DFT results

rhombohedral Li4Pt3Si (space group R32, no. 155), Ge_Si center, 1 in every 4 substituted | GGA-PBEsol | N(E) within ~0.4 eV of E_F: 0.258 states/eV per atom
cubic Au4SbSr (space group F-43m, no. 216), neutral V_Sb center, simulation box of 24 atoms | DFT-LDA | N(E) within ~0.4 eV of E_F: 0.361 states/eV per atom
tetragonal Fe2InZr2 (space group P4/mbm, no. 127), Na_Zr center, 1 in every 12 substituted | HSE12s | N(E) within ~0.4 eV of E_F: 0.438 states/eV per atom | spin polarisation in the vicinity of the Fermi level: 5.08 % | cell spin magnetic moment: 32.05 μ_B | largest local spin magnetic moment μ_spin: 3.482 μ_B
trigonal CuYZn (space group P31m, no. 157), Li_Zn center, 1 in every 9 substituted | HISS | N(E) within ~0.4 eV of E_F: 0.559 states/eV per atom
tetragonal AuNVZr2 (space group P4/mmm, no. 123) | HSE | N(E) within ~0.4 eV of E_F: 0.460 states/eV per atom | Voigt–Reuss–Hill shear modulus: 93.06 GPa | Young's modulus (Voigt–Reuss–Hill average): 239.7 GPa | stiffness matrix element C11: 340.6 GPa | stiffness matrix element C12: 86.07 GPa | stiffness matrix element C13: 109.7 GPa
monoclinic S8V5 (space group C2/m, no. 12), Mo_V center (site 2 of 3), 1 in every 10 substituted | r2SCAN+D3(BJ) (remark: doubtful) | N(E) within ~0.4 eV of E_F: 0.354 states/eV per atom | spin polarisation in the vicinity of the Fermi level: 62.76 % | largest local spin magnetic moment μ_spin: 1.857 μ_B
monoclinic GeSi5Sn6 (space group Pm, no. 6), Sb_Si center (site 3 of 5), 1 in every 10 substituted | HSE | N(E) within ~0.4 eV of E_F: 0.134 states/eV per atom
monoclinic As2Nb5Si (space group C2/c, no. 15) | r2SCAN+D3(BJ)-ATM | N(E) within ~0.4 eV of E_F: 0.513 states/eV per atom